Computed values

Crystal	Space group	System	Method	Remark	Top optical phonon [cm-1]
Cu2BeBrCl3	Cm	under biaxial strain of -1.6% in the (010) plane	DFT (r2SCAN)	without LO-TO splitting	541